Compound	Space group	Method	Remark	net magnetic moment μ [μ_B/atom]
AgTaS2	#186	r2SCAN+rVV10	-	0.00
Ti2MoPb	#123	r2SCAN	-	0.00
BaMgBi2	#139	r2SCAN+rVV10	-	0.00
Na5SbO5	#12	r2SCAN	-	0.00
HfPt3	Pmmn	r2SCAN	-	0.00
PrGeSi	Imma	r2SCAN	4f moments left out	0.00
TaW	#65	r2SCAN	-	0.00
Mn3OF5	Cmmm	r2SCAN	-	0.00